First-principles data

Ag2PdSn (space group Pm), -0.8% uniaxial strain along [100] by GGA-PBE → volume 18.3 Å³/atom
KNaTa2O6 (space group P4/mmm, #123), (110)-plane biaxial strain: -2.4% by GGA-PBE → calculated band gap 2.18 eV
Na4Mn4PAs3 (space group P4mm, #99), (100)-plane biaxial strain: +0.8% by LDA → largest spin moment on one atom 3.718 μB
LaCuS2 (space group P21/c, #14), [010] axis strained uniaxially by +1% by GGA-PBEsol → longest distance from La to its first shell of neighbours 3.488 Å, mean transverse strain -0.339 %
Ti3VSi2Ge2 (space group Pmmm, #47), (001)-plane biaxial strain: +1.6% by PET-MAD-S 1.6 (machine-learned potential) → volume 15.1 Å³/atom
alpha-PbO2-type silica by GGA-PBEsol → shear modulus (Hill average) 221.9 GPa, Young's modulus (Hill average) 537.6 GPa, Poisson's ratio (Hill average) 0.211, longitudinal speed of sound in a polycrystal 11.87 km/s, transverse speed of sound in a polycrystal 7.179 km/s; vs measured: SiO2 (amorphous): longitudinal speed of sound 5950 m/s (approximate, in silica optical fiber), transverse speed of sound 3.76 km/s; SiO2 (amorphous, fused silica): Young's modulus 72 GPa (298 K); SiO2 (amorphous, vitreous): shear modulus 31 GPa (298 K), Poisson's ratio 0.17 (298 K)
L12 NbIr3 by r²SCAN → bulk modulus 340 GPa
BaY2MnO5 (space group I4/mcm, #140) by PBE+U → calculated gap between filled and empty bands at the mesh's k-points, which can be wider than the band gap (0 if under 0.1 eV) 2.84 eV